Calculated properties

crystal	space group	theory	result	experiment
orthorhombic TaGaO2	Cmcm, no. 63	r²SCAN	crystallographic density Dx 7.97 g/cc; energy above the convex hull of competing phases 120 meV atom⁻¹; energy of cohesion 6.20 eV atom⁻¹; N(EF) 0.15 per eV per atom	-
rhombohedral Pd3Si2S6	R-3m, no. 166	rev-vdW-DF2	crystallographic density Dx 3.19 g/cc; energy above the convex hull of competing phases 149 meV atom⁻¹	-
YGaMoO6	Pna21	r²SCAN+rVV10	crystallographic density Dx 5.74 g/cc; energy above the convex hull of competing phases 17 meV atom⁻¹; energy of cohesion 6.09 eV atom⁻¹	-
trigonal Fe4HfAs4	P-3m1, no. 164	r²SCAN+rVV10	crystallographic density Dx 7.93 g/cc; energy of cohesion 4.56 eV atom⁻¹; N(EF) 0.425 per eV per atom	-
LuGa3O6	Pna21	r²SCAN+rVV10	crystallographic density Dx 7.30 g/cc; energy above the convex hull of competing phases 39 meV atom⁻¹; energy of cohesion 5.66 eV atom⁻¹	-
monoclinic Al11Ag3O18	C2/m, no. 12	r²SCAN	crystallographic density Dx 4.69 g/cc; energy of cohesion 5.93 eV atom⁻¹	-
tetragonal Ga3CrV4	P4/mmm, no. 123	r²SCAN	crystallographic density Dx 6.74 g/cc; energy above the convex hull of competing phases 119 meV atom⁻¹; energy of cohesion 3.97 eV atom⁻¹; N(EF) 0.42 per eV per atom	-
VFeO4-II	-	r²SCAN+U	crystallographic density Dx 3.96 g/cc; energy above the convex hull of competing phases 4 meV atom⁻¹	VFeO4 (phase not stated): density = 3.65 g/cm³ (crystalline phase)
trigonal ReMn3O8	P-3m1, no. 164	r²SCAN	crystallographic density Dx 6.42 g/cc; energy above the convex hull of competing phases 62 meV atom⁻¹; energy of cohesion 5.23 eV atom⁻¹	-
Cu2O(SeO3)	Cc	r²SCAN+U	crystallographic density Dx 5.18 g/cc; energy above the convex hull of competing phases 65 meV atom⁻¹	-
monoclinic IrY2Ge	P21/m, no. 11	r²SCAN	crystallographic density Dx 8.19 g/cc; energy above the convex hull of competing phases 23 meV atom⁻¹; energy of cohesion 5.75 eV atom⁻¹; N(EF) 0.70 per eV per atom	-
cubic PtSO4	Im-3m, no. 229	r²SCAN	crystallographic density Dx 3.94 g/cc; energy above the convex hull of competing phases 121 meV atom⁻¹; energy of cohesion 4.20 eV atom⁻¹	-
rhombohedral Bi3Mn2V	R-3c, no. 167	r²SCAN+rVV10	crystallographic density Dx 9.20 g/cc; energy above the convex hull of competing phases 93 meV atom⁻¹; energy of cohesion 3.23 eV atom⁻¹; N(EF) 0.43 per eV per atom	-
orthorhombic MoHf3As6	Pmc21, no. 26	r²SCAN+rVV10	crystallographic density Dx 9.92 g/cc; energy above the convex hull of competing phases 83 meV atom⁻¹; energy of cohesion 5.19 eV atom⁻¹; N(EF) 0.29 per eV per atom	-
hexagonal Ru3B4	P63/mmc, no. 194	r²SCAN	crystallographic density Dx 8.59 g/cc; energy above the convex hull of competing phases 135 meV atom⁻¹; energy of cohesion 6.46 eV atom⁻¹; N(EF) 0.31 per eV per atom	-
tetragonal Cu3Y2As4	I4/mmm, no. 139	r²SCAN+rVV10	crystallographic density Dx 6.58 g/cc; energy above the convex hull of competing phases 333 meV atom⁻¹; energy of cohesion 4.22 eV atom⁻¹; N(EF) 0.29 per eV per atom	-
rhombohedral VAl3O6	R3, no. 146	r²SCAN+U	crystallographic density Dx 4.23 g/cc; energy above the convex hull of competing phases 31 meV atom⁻¹	-
orthorhombic RuCu2Te3	Pca21, no. 29	r²SCAN+rVV10	crystallographic density Dx 8.38 g/cc; energy above the convex hull of competing phases 85 meV atom⁻¹; energy of cohesion 3.90 eV atom⁻¹; N(EF) 0.03 per eV per atom	-
Mg2BeO3	Pnma	r²SCAN	crystallographic density Dx 3.33 g/cc; energy above the convex hull of competing phases 235 meV atom⁻¹; energy of cohesion 5.36 eV atom⁻¹	-
monoclinic Ga3S7	Cc, no. 9	r²SCAN+rVV10	crystallographic density Dx 3.08 g/cc; energy above the convex hull of competing phases 22 meV atom⁻¹; energy of cohesion 3.65 eV atom⁻¹	-
monoclinic TaSc2CuN4	P21/c, no. 14	r²SCAN	crystallographic density Dx 6.75 g/cc; energy above the convex hull of competing phases 44 meV atom⁻¹; energy of cohesion 6.35 eV atom⁻¹	-
monoclinic TiZr2N4	P21/m, no. 11	r²SCAN	crystallographic density Dx 6.02 g/cc; energy above the convex hull of competing phases 61 meV atom⁻¹; energy of cohesion 6.74 eV atom⁻¹	-
La2Ge2VN5	Amm2	r²SCAN	crystallographic density Dx 5.95 g/cc; energy above the convex hull of competing phases 242 meV atom⁻¹; energy of cohesion 5.27 eV atom⁻¹; N(EF) 0.01 per eV per atom	-
Sr3VSb3	Cmce	r²SCAN	crystallographic density Dx 4.52 g/cc; energy above the convex hull of competing phases 82 meV atom⁻¹; energy of cohesion 3.48 eV atom⁻¹; N(EF) 0.29 per eV per atom	-